First-principles data

With HSE06@PBE, we obtain for MoSe8W3 (Pmm2) a calculated E_g of 1.35 eV.
With GGA-PBEsol, we obtain for O8Ti3V (C2/m) (under uniaxial strain of -1.5% in the [010] direction) a calculated E_g of 0.00 eV.